First-principles data

Crystal	Space group	System	Theory	Remark	Energy of formation [eV]
BaCaAu10	Pmmm	neutral Au vacancy (site 2 of 5), 24-atom cell, from the pure elements	mBEEF	doubtful: it includes the strain energy of another functional's geometry	0.80
Al₃AsPSb	P3m1, trigonal	neutral As-site vacancy (V_As) (site 2 of 2), 48-atom cell, from the pure elements	BEEF-vdW	doubtful	3.50
Al2PAs	C2/m	neutral Al vacancy (next to 2 Al, 2 As and 4 P), 32-atom cell, from the pure elements	PET-OMAD-S (machine-learned potential)	-	1.83
Ca₅P₂Sb	I4/mcm, tetragonal	neutral Ca interstitial (Caᵢ), 32-atom cell, from the pure elements	vdW-DF3-opt2	doubtful: it includes the strain energy of another functional's geometry	2.09
N₃Ti₄	Cmmm, orthorhombic	neutral Ti interstitial (Tiᵢ), 28-atom cell, N-rich	r²SCAN	doubtful	10.35
Se₈Sn₂TaZr	P2/m, monoclinic	neutral Zr interstitial (Zrᵢ), 36-atom cell, from the pure elements	optB88-vdW	doubtful: it includes the strain energy of another functional's geometry	-2.69
MoV₁₄W	Cmmm, orthorhombic	neutral vanadium-site vacancy (v_V) (site 5 of 6), 32-atom cell, from the pure elements	optB88-vdW	doubtful: it includes the strain energy of another functional's geometry	2.83
Cl₅Cs₂In	I4mm, tetragonal	neutral Cl-site vacancy (V_Cl) (5-fold site), 32-atom cell, from the pure elements	r²SCAN	-	2.93